Simulation summary

| crystal | case | method | remark | result |
|---|---|---|---|---|
| hcp Ru(10-11) surface with a single Cl adatom per surface supercell | as-cut d12 = 0.34 Å, 105 Å² surface cell | PBEsol + Boltzmann transport | the same calculation in r2SCAN missed its lab check | surface diffuseness 1 − p (0 = fully specular) 0.633; direction-averaged (ρ − ρ_bulk)·d per surface of a thick film 5.73 μΩ cm nm; Δρ·d per surface, thick-film limit, I ∥ [1-210] 5.41 μΩ cm nm; Δρ·d per surface, thick-film limit, I ∥ [10-1-2] 6.05 μΩ cm nm; diffuse scattering cross-section per defect, σ_diff 12.0 Å²; Δ(ρt) relative to the clean surface, per defect per nm² 1.09 μΩ cm nm |
| (111)-oriented FCC copper surface with roughness from 0.5 ML of random on-lattice Cu adatoms | average of 2 samples, 89 Å² surface supercell | PBEsol + Boltzmann transport | the same calculation in r2SCAN missed its lab check | surface diffuseness 1 − p (0 = fully specular) 0.563; Δρ·d per surface, thick-film limit 6.51 μΩ cm nm |
| bcc Mo(110) with an ordered adlayer of one H atom per primitive surface cell | primitive surface cell | PBEsol + Boltzmann transport | the same calculation in r2SCAN missed its lab check; the layer's order was imposed; the layer has no moiré or disorder to scatter from | surface diffuseness 1 − p (0 = fully specular) 0.107; direction-averaged (ρ − ρ_bulk)·d per surface of a thick film 1.10 μΩ cm nm; Δρ·d per surface, thick-film limit, I ∥ [001] 1.04 μΩ cm nm; Δρ·d per surface, thick-film limit, I ∥ [1-10] 1.16 μΩ cm nm |
| clean, atomically flat fcc Rh(310) | primitive surface unit cell | LAK + Boltzmann transport | the same calculation in r2SCAN missed its lab check | surface diffuseness 1 − p (0 = fully specular) 0.843; direction-averaged (ρ − ρ_bulk)·d per surface of a thick film 5.39 μΩ cm nm; Δρ·d per surface, thick-film limit, I ∥ [001] 5.44 μΩ cm nm; Δρ·d per surface, thick-film limit, I ∥ [1-30] 5.33 μΩ cm nm; 1 - p, unrelaxed (0 for a specular surface) 0.829; surface-scattering contribution to the resistivity–thickness product per surface, thick-film limit, for fully diffuse scattering (p = 0) 6.39 μΩ cm nm |
| bcc W(110) roughened by a compact island of about half a monolayer of its own atoms | surface cell area 114 Å² | PBEsol + Boltzmann transport | the same calculation in r2SCAN missed its lab check | surface diffuseness 1 − p (0 = fully specular) 0.732; direction-averaged (ρ − ρ_bulk)·d per surface of a thick film 9.82 μΩ cm nm; Δρ·d per surface, thick-film limit, I ∥ [001] 12.05 μΩ cm nm; Δρ·d per surface, thick-film limit, I ∥ [1-10] 7.59 μΩ cm nm |
| C-covered RuAl(110) (CsCl structure type), 8.0 C atoms nm⁻², random deposition followed by annealing | average of 2 samples, 101 Å² surface supercell | LAK + Boltzmann transport | the same calculation in r2SCAN missed its lab check on pure metals | surface diffuseness 1 − p (0 = fully specular) 0.626; direction-averaged (ρ − ρ_bulk)·d per surface of a thick film 6.86 μΩ cm nm; Δρ·d per surface, thick-film limit, I ∥ [001] 3.06 μΩ cm nm; Δρ·d per surface, thick-film limit, I ∥ [1-10] 10.66 μΩ cm nm |
| H-covered IrAl(110) (CsCl structure type), 7.9 H atoms nm⁻², random deposition followed by annealing | average of 2 samples, 101 Å² surface supercell | PBEsol + spin-orbit coupling + Boltzmann transport | the same calculation in r2SCAN missed its lab check on pure metals; a wider cell would probably scatter more | surface diffuseness 1 − p (0 = fully specular) 0.381; direction-averaged (ρ − ρ_bulk)·d per surface of a thick film 16.52 μΩ cm nm; Δρ·d per surface, thick-film limit, I ∥ [001] 11.95 μΩ cm nm; Δρ·d per surface, thick-film limit, I ∥ [1-10] 20.96 μΩ cm nm |
| Si-terminated CaF2-type CoSi2(100) with randomly deposited, annealed O at a coverage of 15.9 atoms nm⁻² | average of 2 samples, 113 Å² surface supercell | r²SCAN + Boltzmann transport | this method missed its lab check on pure metals; the bare face reconstructs in this cell | surface diffuseness 1 − p (0 = fully specular) 0.788; Δρ·d per surface, thick-film limit 12.90 μΩ cm nm |
| C54 TiSi2(001) with 8.3 C atoms per nm², deposited at random and annealed | mean of 2 samples, 157 Å² surface cell, with a the shortest axis and c the longest | LAK + Boltzmann transport | the same calculation in r2SCAN missed its lab check on pure metals; the bare face reconstructs in this cell | surface diffuseness 1 − p (0 = fully specular) 0.815; direction-averaged (ρ − ρ_bulk)·d per surface of a thick film 13.33 μΩ cm nm; Δρ·d per surface, thick-film limit, I ∥ [100] 14.51 μΩ cm nm; Δρ·d per surface, thick-film limit, I ∥ [010] 12.14 μΩ cm nm |
| CsCl-type NiAl(110) with one surface Al vacancy per cell | surface cell area 93 Å² | LAK + Boltzmann transport | the same calculation in r2SCAN missed its lab check on pure metals | surface diffuseness 1 − p (0 = fully specular) 0.508; direction-averaged (ρ − ρ_bulk)·d per surface of a thick film 7.07 μΩ cm nm; Δρ·d per surface, thick-film limit, I ∥ [001] 5.36 μΩ cm nm; Δρ·d per surface, thick-film limit, I ∥ [1-10] 8.78 μΩ cm nm; diffuse scattering cross-section per defect, σ_diff 26.2 Å²; Δ(ρt) relative to the clean surface, per defect per nm² 3.64 μΩ cm nm |
| tantalum adsorption system on fcc iridium (100) with one adsorbed atom per cell | surface cell area 118 Å² | PBEsol + spin-orbit coupling + Boltzmann transport | the same calculation in r2SCAN missed its lab check | surface diffuseness 1 − p (0 = fully specular) 0.476; Δρ·d per surface, thick-film limit 3.66 μΩ cm nm; diffuse scattering cross-section per defect, σ_diff 24.4 Å²; Δ(ρt) relative to the clean surface, per defect per nm² 1.88 μΩ cm nm |